Computed values

formula; system; theory; remark; D_0 [eV]
removal of AsH3 from gaseous TaCl5(AsH3) to leave TaCl5; -; B2GP-PLYP-D3(BJ)//ωB97X-D3(BJ); not checked against measurements; 0.67
gas-phase dissociation MgEt(NH2) → Mg(NH2) + C2H5; -; r²SCAN-D4//ωB97X-D3(BJ); not checked against measurements; 2.10
CH + CH dissociation channel of the isolated C2H2 molecule; parent molecule: acetylene; PBE0-D3(BJ)//ωB97X-D3(BJ); not checked against measurements; 9.95
gas-phase dissociation Co(CO)(NO)(CNMe) → Co(CO)(CNMe) + NO; CNMe: methyl isocyanide; PBE0-D3(BJ)//ωB97X-D3(BJ); "not checked against measurements; the double hybrid and the other functionals disagree"; 1.79
reaction InCl(PH3)(g) → In(PH3)(g) + Cl(g); -; r²SCAN-D4//ωB97X-D3(BJ); not checked against measurements; 4.44
the gas-phase dissociation TiCl3(OPh) → TiCl3 + OPh; -; r²SCAN-D4//ωB97X-D3(BJ); not checked against measurements; 3.43
gas-phase dissociation MoCl5(SMe) → MoCl4(SMe) + Cl; -; r²SCAN-D4//ωB97X-D3(BJ); not checked against measurements; 1.24
the gas-phase dissociation SnCl2(SMe2) → SnCl(SMe2) + Cl; -; PBE0-D3(BJ)//ωB97X-D3(BJ); not checked against measurements; 4.00
gas-phase dissociation TaCl4(OtBu) → TaCl3(OtBu) + Cl; -; r²SCAN-D4//ωB97X-D3(BJ); not checked against measurements; 4.03
AuCl → Au + Cl (gas phase); -; r²SCAN-D4//ωB97X-D3(BJ); not checked against measurements; 3.05
gas-phase dissociation Te(iPr)Cl → TeCl + iPr; -; CCSD(T)//ωB97X-D3(BJ); not checked against measurements; 2.14
reaction HOI(g) → IO(g) + H(g); -; PBE0-D3(BJ)//ωB97X-D3(BJ); not checked against measurements; 3.97